{"compound": "short-circuited ZrN(001)/Hf₀.₅Zr₀.₅O₂(001)/ZrN(001) heterostructure with Hf₀.₅Zr₀.₅O₂ in the polar orthorhombic phase (Pca2_1)", "system": "cation-ordered monodomain film of 8 cation layers, rocksalt ZrN electrodes strained to the film lattice, sharp interfaces, P relative to cubic fluorite", "method": "PBEsol on r²SCAN+rVV10 geometries", "remark": "not checked against measurements", "electric field in the film perpendicular to the interfaces (positive in the polarisation direction) [MV/cm]": -0.3}
{"compound": "polar Pca2_1 Hf₀.₅Zr₀.₅O₂(001) slab between the N faces of two TiN(111) electrodes shorted together", "system": "film of 8 cation layers, ordered alloy, rock-salt TiN strained to the film lattice, abrupt monodomain model, polarization zero in cubic fluorite, O deficit of 1/2 per outermost cation at the top interface, polarization pointing away from the top interface", "method": "LDA on r²SCAN+rVV10 geometries", "remark": "not checked against measurements", "electric field in the film perpendicular to the interfaces (positive in the polarisation direction) [MV/cm]": 10.0}
{"compound": "RuAl(110)/Pca2_1-Hf₀.₅Zr₀.₅O₂(001)/RuAl(110) heterostructure under short-circuit boundary conditions", "system": "8 cation monolayers, ordered alloy, CsCl-type RuAl adapted to the film's in-plane lattice, sharp single-domain model, polarization taken relative to cubic fluorite, top interface with 1/2 additional O per outermost cation, polarization pointing from the top interface toward the bottom", "method": "PBEsol on r²SCAN+rVV10 geometries", "remark": "not checked against measurements", "electric field in the film perpendicular to the interfaces (positive in the polarisation direction) [MV/cm]": 0.3}